DFT results

With transition-state theory on HSE06-D3(BJ)//r2SCAN+rVV10, we obtain for trimethylindium adsorbed on a full inhibitor layer of butanethiol (bound by BuSH + OH* → C4H9S* + H2O; 3.3 per nm²), less one molecule per cell, on OH-terminated amorphous HfO₂ (6.7 OH nm⁻²) (slab cell with a surface area of 1.19 nm²) (remark: not checked against measurements; one patch of a glass that a learned potential made; with estimated vibrations) an Arrhenius Ea for molecular desorption at 250 °C of 1.10 eV, a log10 of the rate coefficient for molecular desorption in s⁻¹ at 150 °C of 5.7, a log10 of the rate coefficient for molecular desorption in s⁻¹ at 250 °C of 8.2 and a log10 of the rate coefficient for molecular desorption in s⁻¹ at 350 °C of 9.9.

Calculations on the reaction Ru(EtCp)2 → Ru(EtCp)* + EtCp* (Ru(EtCp)2 = bis(ethylcyclopentadienyl)ruthenium) on clean ruthenium (101̄0) surface (slab cell with a surface area of 0.92 nm²) with rev-vdW-DF2//r2SCAN+rVV10 (remark: not checked against measurements; its electronic state is in doubt; r2SCAN+rVV10's magnetism here may be an artefact) yield an E(adsorbed products) − E(separated reactants), with the surface annealed of -3.63 eV.

With transition-state theory on optB88-vdW//r2SCAN+rVV10, we obtain for the reaction [CH3O]* + Mo(CO)6 → [CH3O]Mo(CO)5* + CO at a full inhibitor layer of trimethoxy(phenyl)silane (bound by SiPh(OMe)3 → SiC8H11O2* + CH3O*; 1.1 per nm²) on bare TiN(100) (1.78 nm² cell, gas at 10 Pa) (remark: not checked against measurements; an unconfirmed saddle; with estimated vibrations) a lg(k/s⁻¹) for the reaction starting from the adsorbed state, 250 °C of -3.2.

Calculations on the reaction O-H* + MoO2Cl2 → O-MoO2Cl* + HCl at a full inhibitor layer of phenylphosphonic acid (bound by PhPO3H2 + OH* → PC6H6O3* + H2O; 3.4 per nm²) on amorphous SiO2 with 4.1 OH per nm² (1.45 nm² cell) with rev-vdW-DF2//r2SCAN+rVV10 (remark: not checked against measurements; a surface atom is drawn up, over an unknown barrier; one patch of a glass that a learned potential made; the slab has a lower form) yield an energy of the adsorbed products relative to the separated reactants of 0.78 eV and a ΔEr for non-interacting reactants going to non-interacting products of 0.77 eV.

Calculations on the reaction WOCl4 → WOCl3* + Cl* at a full inhibitor layer of butanethiol (bound by BuSH → C4H9S* + ½ H2; 6.1 per nm²) on clean tungsten (110) surface (cell footprint 1.48 nm², gas pressure set to 10 Pa) with transition-state theory on optB88-vdW//r2SCAN+rVV10 (remark: not checked against measurements; from a constrained structure, not a true saddle; the adsorbed precursor is ionized, so this holds only at about one per cell; the inhibitors move aside, over an unknown barrier; the top may be a constrained point on the way into the layer; the top of the way in, as none of the reaction's own was located; with estimated vibrations) yield an Arrhenius activation energy referenced to the adsorbed state at 400 °C of 4.10 eV and a lg(k/s⁻¹) for the reaction starting from the adsorbed state, 400 °C of -18.5.